{"formula": "α-cristobalite SiO2(101) surface with 4.9 single silanol groups/nm²", "case": "reaction O-AlMe2* + MeOH → O-AlMe(OMe)* + CH4 (co-reactant's ligand exchange; following O-H* + AlMe3 → O-AlMe2* + CH4; the grafted Al is bonded to one O and one OH of the surface), periodic cell with a 1.63 nm² cross section", "xc": "RPBE//r2SCAN+rVV10", "remark": "not checked against measurements", "adsorption energy before reaction (negative if bound) [eV]": -0.42, "reaction energy (from the separated reactants to the separated products) [eV]": -1.18, "reaction energy (from the separated reactants to the separated products, at the best site found) [eV]": -1.71, "reaction energy (from the separated reactants to the adsorbed products, before desorption) [eV]": -1.03, "desorption energy of the gaseous product [eV]": -0.15}